First-principles data

When the 119Sn Mössbauer spectrum of Mg4In4Sn5 [I4/m] is calculated with r2SCAN, the mean isomer shift against CaSnO3 or SnO2 is 2.65 mm/s.

When Fr2MnF4 [I4/mmm] is calculated with r2SCAN+U, the calculated band gap is 3.7 eV.

When CaPdAs [P-6m2] is calculated with r2SCAN, the unscreened plasma energy of free electrons is 5.18 eV, the least unscreened plasma energy over polarisations is 3.47 eV, the lowest plasmon is 1.73 eV, the interband onset is 0.59 eV, the width of clear window above plasmon is 0.00 eV and the sunlight absorbed by an opaque piece is 48 %.

When LiBaTl4 [Cmcm] is calculated with r2SCAN, the states at Fermi level with spin-orbit coupling is 0.42 per eV per atom.